DFT results

## V_O with added F near the a-HfO2/a-In2O3 interface, within non-crystalline HfO2, 5.4 Å from interface no. 1
HSE06 hybrid DFT results
remark: one site in one model; shallow levels aren't counted
stable charge across the gap of amorphous In2O3: 1 e